DFT results

DFT (PBEsol) run on Ga1 In2 P2 Sb1 (Imm2), point defect Pb_Ga, 1 of 5 replaced (remark: doubtful: it relaxed to a cell whose proportions differ from the given one's by over 8%) finished: ΔE_sub = 1.70 eV
MACE-MPA-0 (machine-learned potential) run on delafossite CuInO2, point defect Se_O, 1 of 14 replaced finished: ΔE_sub = 3.20 eV